1. RhSi in Pnma, dissolved Co, rich limits set by the pure elements or spontaneous vacancies, ignoring other compounds: optB86b-vdW on r²SCAN geometries (remark: the same calculation in r2SCAN missed its lab check; this route is in doubt) equilibrium activation energy for diffusion by the Rh vacancy mechanism, relative to its most stable site (Rh-rich limit) 5.52 eV, Q (V_Rh mechanism, equilibrium, Si-rich, from the most stable site) 3.95 eV